Simulation summary

formula & case & functional & remark & transition level above valence band of GaN (+3/+2) [eV] & transition level above valence band of GaN (+2/-1) [eV] \\
\hline
a Ga vacancy with added 2 H near the interface of Al2O3 on GaN(0001) & 3.4 Å into the GaN from interface 1, the Ga face, (0001), of GaN against Al2O3 & HISS & one site in one model; includes a wider rearrangement of the stack; the same calculation in HSE06 missed its lab check & 1.32 & 1.67 \\